First-principles data

Q: What does GW (G₀W₀@PBE) give for trigonal Ge2BiGaS5 [#156]?
A: The theoretical band gap is 0.66 eV.

Measurements on NiO (Fm-3m) find a band gap of 3.85 eV (p-type).
Task: estimate the LDA (VWN) result for NiO [Fm-3m] (+1.2% biaxial strain in the (001) plane) (remark: not the ground state).
Answer: theoretical band gap 0.00 eV

Q: What does PBE0@PBE give for P-gold(I) bromide (-4.5% uniaxial deformation along [100], cell otherwise fixed)?
A: The theoretical band gap is 3.01 eV.

As measured, HfSe2 (P-3m1) has a band gap of 1.13 eV (CdI2 type, indirect, optical absorption).
Task: estimate the GW (G₀W₀@PBE) result for 1T-hafnium diselenide [#164].
Answer: theoretical band gap 1.03 eV